[HISS] O vacancy with added 2 H near the interface of SiO2 on Si(001) (model 2), 1.4 Å from interface 1 on the amorphous SiO2 side (remark: one site in one model; a metastable level in HSE06; the passivant doesn't stay bonded at the defect; the same calculation in HSE06 missed its lab check): transition level above valence band of Si (+2/+1) = 0.81 eV
[HISS] H_i near the interfaces of HfO2 with a SiO2 interlayer on Si(001), 2.0 Å into the amorphous HfO2 from interface 3, the second SiO2/HfO2 interface, bound to 1 oxygen atoms in charge +1, to 2 hafnium atoms in charge -1 (remark: one site in one model; its depth differs with its charge; the same calculation in HSE06 missed its lab check): transition level above valence band of Si (+1/-1) = 0.58 eV
[HISS] P_Si–H complex near the Si(001)/HfO2 interface, interface 1 (HfO2 on the upper Si(001) face), 3.1 Å into the Si (remark: one site in one model; one charge is only metastable; its depth differs with its charge; the same calculation in HSE06 missed its lab check): transition level above valence band of Si (+2/+1) = 2.57 eV, transition level above valence band of Si (+2/0) = 1.45 eV, transition level above valence band of Si (0/-2) = 2.07 eV
[TASK] missing nitrogen atom with 2 added hydrogen atoms near the Si(001)/Si3N4 interface, 0.3 Å from interface 1 on the amorphous Si3N4 side (remark: one site in one model; one charge is only metastable; the glass itself may hold the carrier; the passivant doesn't stay bonded at the defect; the same calculation in HSE06 missed its lab check): transition level above valence band of Si (+3/+2) = -0.26 eV, transition level above valence band of Si (+3/+1) = -0.99 eV
[r2SCAN meta-GGA] regular Si-Si bond with 2 added F atoms near the Si4O5N2/Si(001) interface, 0.1 Å from interface 2 on the amorphous Si4O5N2 side (remark: one site in one model; one charge is only metastable; the same calculation in HSE06 missed its lab check): transition level above valence band of Si (+2/0) = -0.74 eV
[r2SCAN meta-GGA] interstitial H near the interface of ZrO2/SiO2 on Si(001), 2.1 Å into the amorphous SiO2 from interface 2, the first interface of SiO2 with ZrO2, bonded to 1 O at charge +1, bonded to 1 Zr at charge -1 (remark: one site in one model; one charge is only metastable; the same calculation in HSE06 missed its lab check): transition level above valence band of Si (+1/0) = 2.18 eV, transition level above valence band of Si (0/-1) = -1.79 eV
[HISS] an N dangling bond (backed by two Si) with O in place of the N near the interface of Si2N2O on Si(001), 0.4 Å into the amorphous Si2N2O from interface 1 (remark: one site in one model; a metastable level in HSE06; the same calculation in HSE06 missed its lab check): transition level above valence band of Si (+2/+1) = 0.68 eV
[TASK] V_O near an interface of Hf0.5Zr0.5O2/SiO2/Si(001), 0.1 Angstrom into the amorphous Hf0.5Zr0.5O2 layer from interface 2, the first SiO2–Hf0.5Zr0.5O2 interface (remark: one site in one model; the defect moves or rebonds away from this site; includes a wider rearrangement of the stack; a lower state of another sort isn't counted; a lower structure may be missing; the same calculation in HSE06 missed its lab check): transition level above valence band of Si (+2/0) = 0.62 eV
[HISS] vacant Si site near the boundary between Al2O3 and a Si(001) substrate, 8.6 Å into the Si from interface 2, the lower (001) face of Si against Al2O3, at a site bonded to 4 Si (remark: one site in one model; a nearby site is lower; a lower state of another sort isn't counted; not converged with the cell's size; the same calculation in HSE06 missed its lab check): transition level above valence band of Si (-1/-2) = 1.16 eV